Simulation summary

Na2Pb2Ge2O7 (P-3, trigonal) | r²SCAN | electron DOS effective mass 0.86 m_0 | effective density of states in the conduction band at room temperature 2e+19 cm^-3 | splitting between the lowest and second-lowest conduction bands 1.99 eV | hole effective mass mp* 2.2 m_0 | hole density-of-states effective mass 2.3 m_0 | valence-band effective DOS at room temperature 8.8e+19 cm^-3
Rb2GeO3 (P21/c, monoclinic) | r²SCAN | effective mass of electrons along the crystallographic b axis 0.43 m_0 | me* at 20° from [101] 0.44 m_0 | electron m* at 26° relative to the a axis 0.46 m_0
Ni2GaSeS2 (P1, triclinic) | r²SCAN | 44 component of the elastic stiffness tensor in Voigt notation 26.2 GPa | 55 component of the elastic stiffness tensor in Voigt notation 29.5 GPa | 66 component of the elastic stiffness tensor in Voigt notation 38.1 GPa | 14 component of the elastic stiffness tensor in Voigt notation -7.6 GPa | 15 component of the elastic stiffness tensor in Voigt notation 14.9 GPa | 16 component of the elastic stiffness tensor in Voigt notation 3.0 GPa
Ti2CuGa (P4/mmm) | r²SCAN | Ti 3d PDOS per atom integrated over occupied states 3.0 | centre of gravity of the occupied Ti 3d states with respect to the Fermi energy -1.71 eV | Cu 3d PDOS per atom integrated over occupied states 9.6 | centre of gravity of the occupied Cu 3d states with respect to the Fermi energy -3.39 eV | Ga 4s PDOS per atom integrated over occupied states 1.1 | centre of gravity of the occupied Ga 4s states with respect to the Fermi energy -7.01 eV